Relaxed structures from a DFT study of O on As's site next to a vacancy of Al in AlAs (F-43m)

They can include metastable forms and reference structures, such as a clean host or a free molecule. Learned potentials proposed many of the starting structures, and made any amorphous part.

A periodic cell (Al127As127O, charge -1, net moment 1 μB), relaxed in DD-r2SCAN (12.1% exact exchange):
255
Lattice="-11.335 11.335 11.335 11.335 -11.335 11.335 11.335 11.335 -11.335" pbc="T T T"
As 10.035 12.622 -9.906
Al 8.568 11.274 -8.412
As 10.015 9.749 -7.263
As 7.075 7.097 -7.056
Al 14.051 8.415 -5.787
Al 11.249 11.218 -5.787
Al 5.665 5.675 -5.664
Al 11.399 5.736 -5.735
Al 16.99 5.667 -5.664
Al 8.569 8.566 -5.735
Al 5.682 11.345 -5.664
Al 8.5 14.157 -5.664
Al 5.66 17.008 -5.652
As 7.09 4.257 -4.255
As 9.92 7.087 -4.282
As 15.555 7.103 -4.294
As 7.095 9.913 -4.265
As 12.733 9.9 -4.308
As 9.936 12.721 -4.294
As 4.246 7.09 -4.248
As 4.251 12.764 -4.243
Al 8.52 5.687 -2.857
Al 14.175 5.669 -2.856
Al 11.333 8.499 -2.87
Al 8.503 11.341 -2.856
Al 5.679 2.846 -2.841
Al 11.344 2.846 -2.844
Al 17.022 2.825 -2.821
Al 5.679 8.511 -2.844
Al 2.835 11.341 -2.831
Al 5.658 14.189 -2.821
Al 2.822 17.086 -2.743
As 1.449 1.397 -1.386
As 7.104 1.432 -1.428
As 12.752 1.421 -1.418
As 18.442 1.403 -1.394
As 15.594 4.25 -1.422
As 4.265 4.271 -1.428
As 9.922 4.259 -1.424
As 1.412 7.09 -1.414
As 7.093 7.089 -1.424
As 12.753 7.087 -1.431
As 4.254 9.919 -1.418
As 9.92 9.92 -1.431
As 1.418 12.755 -1.412
As 7.083 12.76 -1.422
As 4.236 15.609 -1.394
As 1.429 18.559 -1.277
Al 5.689 0.026 -0.016
Al 11.34 0.002 0.002
Al 17.008 -0.006 0.019
Al 8.513 2.846 -0.002
Al 14.172 2.838 -0.002
Al 2.859 2.856 -0.016
Al 0.005 5.666 0.008
Al 5.679 5.68 -0.002
Al 11.341 5.675 -0.01
Al 2.835 8.506 0.002
Al 8.508 8.508 -0.01
Al 14.172 8.493 -0.012
Al 5.672 11.338 -0.002
Al 11.326 11.339 -0.012
Al 2.828 14.175 0.019
Al 0.035 17.027 0.056
Al 0.348 -0.15 0.186
O 1.777 -1.056 1.067
As 7.079 -1.412 1.417
As 12.755 -1.417 1.421
As 18.423 -1.392 1.446
As 4.228 1.395 1.391
As 9.922 1.421 1.42
As 15.584 1.425 1.42
As 1.421 4.246 1.417
As 7.072 4.239 1.419
As 12.752 4.256 1.416
As 4.254 7.089 1.42
As 9.914 7.081 1.414
As 1.416 9.922 1.421
As 7.089 9.919 1.416
As 12.748 9.914 1.409
As -1.417 12.751 1.417
As 4.258 12.75 1.42
As 1.442 15.59 1.446
As 4.12 18.537 1.429
Al 2.669 -0.164 2.502
Al 5.637 -2.828 2.829
Al 11.335 -2.836 2.837
Al 17.012 -2.835 2.837
Al 8.499 0 2.83
Al 14.171 0.01 2.844
Al 0.005 2.803 2.829
Al 5.644 2.811 2.828
Al 11.338 2.84 2.839
Al 17.011 2.833 2.841
Al -2.83 5.655 2.836
Al 2.833 5.666 2.83
Al 8.496 5.663 2.836
Al 14.171 5.671 2.834
Al -0.003 8.502 2.837
Al 5.674 8.505 2.839
Al 11.332 8.499 2.831
Al 2.843 11.338 2.845
Al 8.504 11.338 2.834
Al -0.002 14.179 2.837
Al 5.667 14.178 2.841
Al -2.853 16.984 2.902
Al 2.772 17.07 2.923
As 4.11 -1.429 4.124
As 1.404 1.277 4.124
As 1.248 18.517 4.072
As 7.069 -4.245 4.245
As 7.066 1.405 4.245
As 18.426 1.421 4.241
As -1.411 4.236 4.245
As 4.238 4.233 4.245
As 4.254 15.593 4.241
As 12.751 -4.256 4.257
As 9.918 -1.414 4.253
As 15.589 -1.41 4.254
As 12.756 1.438 4.27
As 9.915 4.252 4.261
As 15.585 4.259 4.256
As -4.253 7.079 4.254
As 1.419 7.085 4.253
As 7.085 7.082 4.261
As 12.75 7.086 4.254
As -1.423 9.918 4.257
As 4.271 9.923 4.27
As 9.919 9.917 4.254
As -4.25 12.749 4.251
As 1.423 12.756 4.254
As 7.092 12.752 4.256
As -1.405 15.576 4.279
Al 5.573 -0.027 5.579
Al 2.807 2.74 5.579
Al 11.332 -5.675 5.677
Al 8.487 -2.833 5.662
Al 14.171 -2.828 5.666
Al 11.334 0.008 5.671
Al 8.487 2.828 5.667
Al 14.168 2.866 5.7
Al 0 5.654 5.662
Al 5.661 5.654 5.667
Al 11.336 5.673 5.683
Al -2.842 8.498 5.677
Al 2.841 8.501 5.671
Al 8.507 8.502 5.683
Al -5.664 11.332 5.663
Al 0.006 11.338 5.666
Al 5.699 11.335 5.7
Al -2.827 14.167 5.671
Al 2.843 14.184 5.671
Al 8.506 14.162 5.683
As 7.033 -1.409 7.035
As 1.424 4.2 7.035
As 7.088 -7.085 7.089
As 12.749 -7.098 7.102
As 9.91 -4.252 7.086
As 12.75 -1.413 7.086
As 4.23 1.397 7.057
As 9.914 1.426 7.089
As -4.252 4.254 7.089
As 7.086 4.252 7.093
As 12.759 4.303 7.139
As -7.096 7.097 7.105
As -1.419 7.077 7.086
As 4.259 7.081 7.089
As 9.926 7.093 7.105
As -4.265 9.916 7.102
As 1.421 9.917 7.086
As 7.136 9.926 7.139
As -1.411 12.747 7.087
As -7.072 12.765 7.071
As 4.262 12.753 7.092
As 1.412 15.597 7.07
Al 11.342 -8.524 8.534
Al 8.504 -5.679 8.511
Al 14.166 -5.658 8.5
Al 5.643 -2.843 8.471
Al 11.329 -2.831 8.499
Al 2.801 -0.032 8.459
Al 8.469 -0.002 8.472
Al -0.01 2.809 8.471
Al 5.652 2.819 8.48
Al 11.335 2.848 8.516
Al 2.831 5.636 8.472
Al -2.846 5.671 8.511
Al 8.507 5.673 8.52
Al -5.691 8.509 8.534
Al 0.002 8.496 8.499
Al 5.681 8.501 8.516
Al 11.339 8.506 8.538
Al -2.824 11.333 8.5
Al 2.839 11.337 8.504
Al -8.479 11.358 8.493
Al 8.584 11.324 8.592
As 9.926 -7.098 9.935
As 7.077 -4.25 9.905
As 4.241 -1.418 9.9
As 9.899 -1.412 9.902
As 1.416 1.408 9.9
As 7.079 1.422 9.91
As -1.417 4.244 9.905
As 4.255 4.246 9.91
As 9.935 4.276 9.945
As -4.265 7.093 9.935
As 1.422 7.066 9.902
As 7.109 7.102 9.945
As -1.412 9.914 9.922
As 4.253 9.919 9.923
As -7.105 9.951 9.949
As 10.058 9.931 10.058
Al 5.695 -5.694 11.334
Al 8.494 -2.836 11.326
Al 5.659 -0.004 11.322
Al 11.327 0 11.329
Al 2.829 2.826 11.322
Al 8.504 2.84 11.338
Al -2.861 2.862 11.334
Al -0.003 5.661 11.326
Al 5.673 5.671 11.338
Al -2.836 8.507 11.343
Al 2.833 8.494 11.329
Al 8.586 -8.585 11.362
Al -5.752 5.753 11.362
Al 8.525 8.537 11.391
Al -8.652 8.849 11.521
As 7.129 -7.128 12.745
As 4.264 -4.265 12.743
As 7.079 -1.418 12.746
As -1.431 1.431 12.743
As 4.245 1.412 12.746
As 1.415 4.246 12.746
As -4.295 4.296 12.745
As 9.913 -4.249 12.752
As 7.081 4.248 12.759
As 9.856 7.023 12.768
As -1.416 7.08 12.752
As 4.249 7.085 12.752
Al 5.667 -2.84 14.166
Al 2.828 -0.005 14.164
Al 8.499 -0.001 14.165
Al -0.007 2.833 14.166
Al 5.66 2.827 14.17
Al -2.847 5.672 14.171
Al 2.832 5.665 14.165
As 4.248 -1.421 15.585
As 1.412 1.415 15.584
As -1.423 4.248 15.589
As 4.247 4.252 15.586
Al 2.828 -2.828 17.01
Al 0.005 -0.006 17.01
Al 2.83 2.837 16.998
As 1.42 -1.413 18.437
As -1.405 1.406 18.44

A periodic cell (Al127As127O, charge -2), relaxed in DD-r2SCAN (12.1% exact exchange):
255
Lattice="-11.335 11.335 11.335 11.335 -11.335 11.335 11.335 11.335 -11.335" pbc="T T T"
Al 11.343 8.532 -8.532
As 7.087 7.089 -7.089
As 12.75 7.101 -7.1
As 9.927 9.934 -7.104
Al 11.334 5.675 -5.675
Al 8.506 8.512 -5.683
Al 14.172 8.493 -5.658
Al 5.698 11.337 -5.699
As 12.754 4.256 -4.256
As 9.91 7.086 -4.253
As 7.088 9.916 -4.254
As 4.266 12.745 -4.267
As 7.064 4.245 -4.245
As 4.243 7.07 -4.237
As 12.749 9.917 -4.247
Al 5.626 2.829 -2.829
Al 11.337 2.837 -2.837
Al 17.037 2.835 -2.834
Al 8.484 5.662 -2.836
Al 14.178 5.664 -2.827
Al 5.657 8.488 -2.843
Al 11.33 8.498 -2.83
Al 8.501 11.332 -2.834
Al 5.67 14.165 -2.838
Al 2.828 17.008 -2.827
As 7.073 1.415 -1.414
As 12.758 1.42 -1.42
As 18.457 1.426 -1.426
As 4.109 4.134 -1.431
As 9.916 4.251 -1.418
As 15.596 4.251 -1.414
As 7.033 7.036 -1.411
As 12.753 7.084 -1.413
As 4.246 9.909 -1.418
As 9.901 9.902 -1.41
As 7.084 12.749 -1.415
As 4.251 15.583 -1.419
As 1.418 18.43 -1.414
O 1.767 1.066 -1.065
Al 0.327 0.181 -0.18
Al 2.653 2.507 -0.18
Al 5.678 -0.02 0.02
Al 11.341 0.002 -0.001
Al 17.032 0.029 -0.029
Al 8.495 2.827 -0.005
Al 14.178 2.844 0.005
Al 5.571 5.579 -0.028
Al 11.334 5.667 0.004
Al 2.804 8.471 -0.029
Al 8.469 8.47 -0.002
Al 5.662 11.325 -0.001
Al 11.324 11.33 0.01
Al 2.832 14.162 -0.001
Al 8.504 14.162 0.01
Al 0.006 17.008 -0.005
As 1.402 4.134 1.276
As 1.44 -1.384 1.384
As 7.099 -1.429 1.429
As 12.753 -1.417 1.418
As 18.445 -1.395 1.395
As 4.217 1.393 1.384
As 9.92 1.419 1.418
As 15.594 1.418 1.413
As 7.064 4.241 1.401
As 12.758 4.267 1.433
As -1.404 7.07 1.41
As 4.228 7.058 1.395
As 9.914 7.08 1.419
As 1.415 9.909 1.413
As 7.077 9.907 1.418
As -1.434 12.745 1.433
As 4.251 12.75 1.418
As 9.917 12.75 1.428
As 1.414 15.583 1.418
As 4.262 18.405 1.429
Al 19.924 0.029 2.738
Al 2.805 5.579 2.738
Al 5.682 -2.849 2.849
Al 11.346 -2.845 2.845
Al 17.026 -2.817 2.818
Al 2.853 -0.02 2.845
Al 8.51 -0.004 2.842
Al 14.178 0.001 2.829
Al 0.004 2.829 2.793
Al 5.636 2.825 2.803
Al 11.338 2.838 2.837
Al 17.015 2.844 2.824
Al 8.485 5.662 2.823
Al -0.01 8.488 2.824
Al 5.651 8.477 2.818
Al 11.325 8.511 2.847
Al 2.832 11.325 2.829
Al -0.005 14.165 2.837
Al 5.678 14.158 2.845
Al 2.837 16.993 2.842
Al 14.166 5.7 2.865
Al -2.866 11.337 2.865
Al 8.497 11.328 2.851
As 15.596 -1.418 4.244
As 1.418 1.415 4.24
As 7.068 1.418 4.235
As 18.467 1.411 4.201
As -1.412 4.245 4.231
As 4.234 4.241 4.231
As 9.915 4.258 4.249
As 1.422 7.036 4.201
As 7.079 7.081 4.247
As 4.251 9.907 4.244
As -1.425 15.588 4.249
As 7.094 -4.261 4.261
As 12.744 -4.262 4.263
As 4.262 -1.429 4.266
As 9.92 -1.424 4.257
As 12.754 1.415 4.251
As 15.587 4.254 4.255
As -4.256 7.089 4.254
As 12.757 7.135 4.299
As -1.421 9.916 4.255
As 9.931 9.925 4.265
As 1.418 12.749 4.251
As 7.096 12.759 4.263
As 4.257 15.583 4.257
Al 2.831 8.47 5.636
Al 5.693 -5.689 5.689
Al 11.403 -5.744 5.744
Al 16.986 -5.663 5.663
Al 8.522 -2.86 5.689
Al 14.175 -2.851 5.664
Al 0.006 0.005 5.662
Al 5.675 -0.004 5.677
Al 11.341 -0.01 5.671
Al -2.829 2.836 5.651
Al 2.828 2.827 5.662
Al 8.493 2.834 5.66
Al 14.172 2.835 5.668
Al -0.003 5.662 5.651
Al 5.656 5.662 5.652
Al 11.332 5.684 5.674
Al -2.85 8.512 5.673
Al 8.496 8.517 5.663
Al -0.001 11.331 5.668
Al 5.684 11.328 5.664
Al 11.24 11.427 5.747
Al -2.851 14.171 5.674
Al 2.843 14.162 5.671
As 7.113 -7.089 7.089
As 4.257 -4.257 7.087
As 9.922 -4.28 7.089
As 7.09 -1.424 7.087
As 12.754 -1.428 7.084
As -1.418 1.418 7.083
As 4.251 1.419 7.088
As 9.912 1.414 7.079
As -4.253 4.254 7.077
As 1.415 4.251 7.083
As 7.082 4.258 7.082
As 12.75 4.252 7.084
As -1.42 7.086 7.077
As 4.252 7.08 7.081
As 9.923 7.104 7.09
As -4.271 9.934 7.094
As 1.423 9.902 7.068
As 7.098 9.925 7.098
As 4.261 12.75 7.084
As -1.419 12.753 7.085
As 12.611 -7.215 7.215
Al 14.076 -5.747 8.407
Al 8.58 11.428 8.407
Al 11.334 -2.869 8.501
Al 5.678 -2.845 8.513
Al 2.832 0.002 8.508
Al 8.504 -0.01 8.508
Al 14.173 -0.01 8.491
Al -0.004 2.837 8.504
Al 5.67 2.838 8.505
Al 11.331 2.831 8.498
Al -2.842 5.675 8.501
Al 2.837 5.667 8.501
Al 8.506 5.684 8.499
Al -5.699 8.532 8.51
Al 0.003 8.498 8.497
Al 5.68 8.511 8.492
Al 11.339 8.543 8.506
Al -2.84 11.34 8.508
Al 2.843 11.33 8.491
Al 8.577 -5.744 8.57
Al -8.683 11.516 8.829
As 10.048 -7.215 9.778
As 7.096 -4.263 9.911
As 12.742 -4.289 9.909
As 4.251 -1.417 9.92
As 9.917 -1.428 9.921
As 1.413 1.42 9.925
As 7.084 1.415 9.921
As 12.748 1.41 9.915
As -1.423 4.257 9.921
As 4.266 4.267 9.925
As 9.917 4.252 9.917
As -4.267 7.101 9.917
As 1.419 7.085 9.92
As 7.132 7.135 9.924
As -1.415 9.917 9.916
As 4.259 9.922 9.917
As -7.118 9.951 9.942
As 10.035 10.059 9.904
Al 8.58 -8.407 11.243
Al 11.24 -5.747 11.243
Al 5.684 -5.664 11.342
Al 8.497 -2.851 11.342
Al 2.832 -2.829 11.345
Al 5.662 0.001 11.345
Al 11.324 -0.01 11.34
Al 2.838 2.844 11.345
Al 8.501 2.835 11.339
Al -5.66 5.658 11.339
Al 0.006 5.664 11.345
Al 5.698 5.7 11.333
Al -2.825 8.493 11.339
Al 2.843 8.506 11.334
Al 8.59 8.598 11.306
Al -8.482 8.49 11.355
As 10.034 -9.904 12.611
As 7.098 -7.098 12.745
As 9.927 7.104 12.736
As 4.251 -4.244 12.763
As 1.415 -1.413 12.761
As 7.077 -1.418 12.763
As 4.246 1.418 12.761
As -4.245 4.248 12.759
As 1.419 4.251 12.763
As 7.088 4.254 12.754
As -1.415 7.078 12.759
As 4.261 7.091 12.753
Al 8.496 -5.663 14.153
Al 5.651 -2.818 14.193
Al 2.804 0.029 14.199
Al -0.001 2.834 14.205
Al 5.657 2.844 14.182
Al -2.813 5.646 14.195
Al 2.84 5.671 14.186
Al 8.506 5.683 14.158
As 4.228 -1.395 15.612
As 1.407 1.426 15.624
As 7.033 1.411 15.634
As -1.413 4.246 15.615
As 4.243 4.237 15.6
Al 5.656 -5.652 17.008
Al 2.804 -2.737 17.092
Al 5.571 0.029 17.092
Al -2.758 2.765 17.079
Al 2.741 2.928 17.082
As 4.234 -4.231 18.429
As 1.402 -1.275 18.537
As 4.109 1.431 18.537
As -1.287 1.557 18.55

A periodic cell (Al127As127O, net moment 2 μB), relaxed in r2SCAN:
255
Lattice="-11.3574 11.3574 11.3574 11.3574 -11.3574 11.3574 11.3574 11.3574 -11.3574" pbc="T T T"
Al 8.582 11.29 -8.517
As 12.662 7.128 -7.128
As 9.97 9.819 -7.132
As 7.135 12.748 -7.115
Al 11.33 5.683 -5.683
Al 17.024 5.685 -5.685
Al 8.523 8.492 -5.685
Al 14.13 8.518 -5.742
Al 11.356 11.289 -5.744
Al 5.69 11.358 -5.684
Al 8.524 14.184 -5.685
Al 5.674 17.037 -5.668
As 7.099 4.26 -4.26
As 12.773 4.263 -4.262
As 15.587 7.115 -4.296
As 7.102 9.934 -4.263
As 12.772 9.934 -4.264
As 9.954 12.748 -4.296
As 4.265 12.785 -4.257
As 9.923 7.085 -4.238
Al 14.197 5.684 -2.851
Al 8.523 11.358 -2.851
Al 5.684 2.845 -2.845
Al 11.356 2.839 -2.839
Al 17.053 2.832 -2.832
Al 8.511 5.673 -2.826
Al 5.678 8.518 -2.839
Al 11.353 8.515 -2.842
Al 2.84 11.362 -2.841
Al 5.671 14.214 -2.832
Al 2.824 17.119 -2.757
As 1.457 1.404 -1.404
As 7.12 1.433 -1.433
As 12.78 1.42 -1.419
As 18.478 1.404 -1.404
As 4.272 4.281 -1.433
As 9.941 4.258 -1.413
As 15.623 4.257 -1.426
As 7.097 7.103 -1.413
As 12.78 7.098 -1.42
As 4.258 9.941 -1.42
As 9.937 9.941 -1.42
As 1.419 12.781 -1.42
As 7.096 12.785 -1.426
As 4.243 15.639 -1.404
As 1.426 18.594 -1.288
Al 5.702 0.024 -0.024
Al 11.36 -0.002 0.002
Al 17.042 -0.008 0.008
Al 8.526 2.842 0.006
Al 14.201 2.841 -0.001
Al 2.863 2.863 -0.024
Al 0.003 5.677 0.005
Al 5.681 5.687 0.007
Al 11.361 5.68 0.002
Al 2.837 8.521 0.002
Al 8.519 8.523 0.002
Al 5.68 11.362 -0.002
Al 2.831 14.203 0.008
Al -0.002 17.102 0.069
Al 0.356 -0.153 0.153
O 1.781 -1.058 1.058
As 7.091 -1.416 1.416
As 12.78 -1.422 1.422
As 18.46 -1.424 1.424
As -1.282 1.288 1.413
As 4.243 1.404 1.382
As 9.942 1.418 1.426
As 15.62 1.42 1.42
As 7.086 4.247 1.423
As 1.423 4.252 1.416
As 12.78 4.258 1.422
As 4.257 7.103 1.426
As 9.933 7.094 1.422
As 1.417 9.942 1.422
As 7.097 9.942 1.422
As 12.775 9.936 1.416
As 4.259 12.781 1.42
As 1.415 15.622 1.424
As -1.386 18.491 1.54
Al 2.686 -0.153 2.482
Al 5.654 -2.833 2.834
Al 11.357 -2.841 2.841
Al 17.038 -2.843 2.843
Al 8.516 -0.004 2.836
Al 14.196 0.008 2.846
Al 0.005 2.815 2.833
Al 5.657 2.818 2.835
Al 11.359 2.842 2.846
Al 17.058 2.823 2.839
Al -2.835 5.667 2.838
Al 2.834 5.677 2.836
Al 8.511 5.673 2.844
Al 14.206 5.674 2.84
Al -0.002 8.518 2.841
Al 5.681 8.521 2.846
Al 11.355 8.516 2.84
Al 2.847 11.358 2.846
Al 8.513 11.367 2.84
Al -0.004 14.2 2.843
Al 5.662 14.219 2.839
Al 2.772 17.099 2.84
Al -2.834 17.043 2.865
As 4.127 -1.412 4.12
As 1.426 1.288 4.12
As 4.23 15.653 4.243
As 7.084 -4.25 4.251
As 12.775 -4.263 4.264
As 18.434 -4.272 4.272
As 9.937 -1.417 4.263
As 15.617 -1.416 4.259
As 7.084 1.41 4.251
As 12.782 1.437 4.277
As -1.412 4.245 4.25
As 4.249 4.245 4.251
As 9.936 4.259 4.267
As 15.629 4.252 4.261
As -4.26 7.09 4.261
As 1.422 7.099 4.263
As 7.098 7.097 4.267
As 12.779 7.095 4.259
As -1.425 9.936 4.263
As 4.276 9.943 4.277
As 9.934 9.94 4.259
As 1.423 12.778 4.259
As 7.091 12.79 4.261
As -1.434 15.596 4.272
Al 5.596 -0.014 5.596
Al 2.824 2.757 5.596
Al 11.353 -5.685 5.685
Al 17.022 -5.685 5.685
Al 8.506 -2.838 5.674
Al 14.194 -2.835 5.677
Al 11.356 0.01 5.684
Al 8.507 2.835 5.678
Al 14.197 2.868 5.707
Al 0.001 5.667 5.674
Al 5.674 5.668 5.678
Al 11.358 5.684 5.69
Al -2.846 8.514 5.685
Al 2.848 8.517 5.684
Al 8.523 8.52 5.69
Al 0.004 11.356 5.677
Al 5.707 11.359 5.707
Al -2.846 14.183 5.685
Al 2.84 14.208 5.673
Al 8.518 14.192 5.689
As 7.049 -1.411 7.048
As 1.428 4.21 7.048
As 7.094 -7.096 7.096
As 12.773 -7.111 7.111
As 9.929 -4.26 7.099
As 15.609 -4.255 7.099
As 12.774 -1.416 7.099
As 4.243 1.404 7.076
As 9.935 1.433 7.106
As -4.257 4.255 7.096
As 7.1 4.262 7.103
As 12.785 4.309 7.148
As -7.109 7.107 7.113
As -1.422 7.09 7.099
As 4.272 7.097 7.105
As 9.946 7.107 7.113
As -4.272 9.935 7.111
As 1.423 9.936 7.099
As 7.148 9.947 7.148
As -1.416 12.77 7.099
As 4.266 12.784 7.1
Al 11.361 -8.539 8.539
Al 8.518 -5.689 8.523
Al 14.19 -5.67 8.515
Al 5.662 -2.839 8.496
Al 11.35 -2.837 8.515
Al 2.831 -0.008 8.512
Al 8.489 0.001 8.49
Al 0 2.823 8.495
Al 5.671 2.832 8.501
Al 11.357 2.862 8.535
Al -2.85 5.68 8.522
Al 2.84 5.65 8.49
Al 8.524 5.685 8.531
Al -5.7 8.523 8.539
Al 0.002 8.512 8.515
Al 5.701 8.518 8.535
Al 11.363 8.524 8.543
Al -8.495 11.381 8.494
Al -2.831 11.351 8.515
Al 2.843 11.359 8.516
Al 8.601 11.343 8.601
As 9.946 -7.113 9.948
As 7.091 -4.261 9.925
As 12.771 -4.254 9.939
As 4.259 -1.42 9.934
As 9.919 -1.414 9.92
As 1.419 1.42 9.934
As 7.096 1.426 9.93
As -1.422 4.252 9.924
As 4.265 4.258 9.93
As -4.274 7.107 9.948
As 1.425 7.08 9.92
As -1.416 9.932 9.939
As 4.262 9.937 9.938
As 9.954 4.297 9.968
As 7.135 7.115 9.967
As -7.114 9.975 9.953
As 10.076 9.945 10.069
Al 8.513 -2.84 11.348
Al 11.35 0 11.349
Al -0.001 5.674 11.348
Al 2.839 8.511 11.349
Al 8.6 -8.6 11.372
Al 5.707 -5.707 11.356
Al 2.847 -2.846 11.357
Al -0.007 0.008 11.357
Al 5.68 0.002 11.353
Al 2.84 2.841 11.353
Al -2.868 2.868 11.356
Al 8.523 2.851 11.357
Al 5.69 5.684 11.357
Al -5.762 5.762 11.372
Al -2.842 8.522 11.362
Al 8.582 8.516 11.426
Al -8.672 8.875 11.51
As 7.148 -7.147 12.768
As 4.276 -4.277 12.772
As 9.934 -4.259 12.775
As 7.097 -1.422 12.773
As -1.438 1.437 12.772
As 4.259 1.42 12.774
As 9.937 1.421 12.774
As -4.309 4.309 12.768
As 1.417 4.258 12.773
As 7.102 4.263 12.781
As -1.42 7.095 12.775
As 4.259 7.098 12.773
As -7.23 7.237 12.77
Al 5.681 -2.846 14.194
Al 2.837 -0.001 14.194
Al 8.519 -0.002 14.192
Al -0.007 2.842 14.194
Al 5.678 2.84 14.197
Al -2.851 5.684 14.195
Al 2.837 5.68 14.192
As 4.257 -1.425 15.612
As 1.413 1.418 15.612
As 7.097 1.413 15.612
As -1.428 4.259 15.618
As 4.252 4.258 15.612
Al 2.834 -2.836 17.038
Al 0.003 -0.004 17.038
Al 5.681 -0.006 17.028
Al 2.832 2.842 17.028
As 4.272 1.433 18.434
As 1.423 -1.416 18.463
As -1.412 1.41 18.47
